Computed values

Crystal & Case & Method & Remark & Result \\
\hline
CoSi2-on-CoSi2(110) ALD (thermal, Co/Si-terminated starting surface, Co(tmeda)Cl2 → Si2Cl6 → H2) & doses: 10 Pa for 2 s then 100 Pa for 10 s then 100 Pa for 10 s, with 5 s purges, tmeda: tetramethylethylenediamine & a mean-field microkinetic model on rev-vdW-DF2 (worse than guessing on published processes) & this model missed its lab check; growth from the precursor alone may be false; the model has no sink for the precursor's carbon, so any that stays limits growth; self-limited growth, off the film's composition & net Co growth per cycle (200 °C) 1.0 atoms/nm²; net Si growth per cycle (200 °C) 1.0 atoms/nm²; net Co growth per cycle (300 °C) 5.2 atoms/nm²; net Si growth per cycle (300 °C) 5.2 atoms/nm²; net Co growth per cycle (400 °C) 9.0 atoms/nm²; net Si growth per cycle (400 °C) 9.1 atoms/nm² \\
thermal ALD of CoSi on Co/Si-terminated CoSi(100) from Co(iPr-amd)2, then SiH4, then H2 & doses: 10 Pa for 2 s then 100 Pa for 10 s then 100 Pa for 10 s, with 5 s purges, iPr-amd: N,N'-diisopropylacetamidinate & a mean-field microkinetic model on RPBE//rev-vdW-DF2 (worse than guessing on published processes) & this model missed its lab check; growth from the precursor alone may be false; the precursor already loosens a ligand as it lands; the model has no sink for the precursor's carbon, so any that stays limits growth; the precursor may be bound too weakly, as this method favours another spin; no growth of CoSi; that may be false, as this functional puts deposition too far uphill & net Co growth per cycle (100 °C) 0.00 atoms/nm²; net Si growth per cycle (100 °C) 0.00 atoms/nm²; net Co growth per cycle (200 °C) 0.00 atoms/nm²; net Si growth per cycle (200 °C) 0.00 atoms/nm²; net Co growth per cycle (300 °C) 0.00 atoms/nm²; net Si growth per cycle (300 °C) 0.00 atoms/nm² \\
thermal ALD recipe for Co on Co(0001) (Co(acac)2 dose, purge, SiH4 dose, purge) & doses: 10 Pa for 2 s then 100 Pa for 10 s, with 5 s purges, acac: acetylacetonate & a mean-field microkinetic model on rev-vdW-DF2 (worse than guessing on published processes) & this model missed its lab check; may miss an oxide, with no Hubbard U; the model has no sink for the precursor's carbon, so any that stays limits growth; saturation is unsure, as dense layers rebuild the surface; no growth of Co, with solid Si favoured; that may be false, as this functional puts deposition too far uphill & net Co growth per cycle (100 °C) 0.00 atoms/nm²; net Co growth per cycle (200 °C) 0.00 atoms/nm²; net Co growth per cycle (300 °C) 0.00 atoms/nm²; net Co growth per cycle (400 °C) 0.00 atoms/nm² \\